{"compound": "ilmenite-type TiNiO₃", "system": "Pt substitutional on Ni (Pt_Ni), 1 out of 8", "method": "HSE06", "remark": "not the ground state", "computed energy separation between the highest filled and lowest empty states [eV]": 1.788, "total spin moment ms of the cell [μ_B]": 14, "maximum local spin moment [μ_B]": 1.738}
{"compound": "Al₄InN₂P₃", "space_group": "R3m, #160", "system": "As substitutional on P (As_P) (site 2 of 3), 16.7% As substitution", "method": "HSE06", "computed energy separation between the highest filled and lowest empty states [eV]": 0.000}